DFT results

compound; symmetry; case; method; remark; result
Ag3F8; P21/c; -; HSE; -; theoretical minimum direct band gap 2.43 eV
YVO3; Pnma; (201) surface; r²SCAN; may be polar; surface energy γ 1.6 J m⁻²